Computed values

According to r2SCAN+rVV10, Cs2SrP6 (P6/m, No. 175) has a density of 3.30 g/cc, a formation energy with respect to competing phases of 6 meV/atom and an energy of cohesion of 3.46 eV/atom.